Simulation summary

Formula	Space group	Case	Functional	Remark	Result
CsYO2	P63/mmc	-	PBEsol	-	formation enthalpy -2.77 eV atom⁻¹
AlLiNCl	R3m, No. 160	-	PBE+D3(BJ)	-	formation enthalpy -1.33 eV atom⁻¹
Al$_3$P$_2$As	P3m1, No. 156	-2.4% biaxial strain in the (0001) plane	PBEsol	-	static k value 10.7
WMoO6	P4/mmm	-	PET-MAD-S 1.6 (machine-learned potential)	without LO-TO splitting	top zone-centre optical mode 891 cm-1
MoCrSi2	P21	-0.8% biaxial strain in the (001) plane	PBE	-	calculated E$_g$ 0.00 eV
RuZrSr$_2$O$_6$	P4/mcc, No. 124	-	MS2	doubtful: it includes the strain energy of another functional's geometry	formation enthalpy -2.72 eV atom⁻¹
WCrSb$_2$	P$\bar{3}$m1, No. 164	-	r2SCAN	-	electronic DOS g(E$_F$) 0.653 states/eV per atom; mean Fermi speed 3.351 10⁵ m/s; spin polarisation in the vicinity of the Fermi level 29.96 %; largest local magnetic moment (spin contribution) 3.394 μB
Sr$_2$AsF	P4/mmm, No. 123	-3% biaxial strain in the (001) plane	PBEsol	-	ε$_{zz}$ (z normal to the (001) plane) 0.733 %